substrate-free Hf0.5Zr0.5O2 film 8 cation layers thick, cut parallel to the (110) plane of the monoclinic P21/c crystal, alternating Hf/Zr planes, 3 extra O in peroxide form per face per 38 Å² cell by r2SCAN+rVV10 (remark: not checked against measurements) => mean bond length of peroxide O bound to 3 cations (at the face with the higher vacuum level) 2.23 Å, mean Bader charge of peroxide O bound to 3 cations (at the face with the higher vacuum level) -0.74 e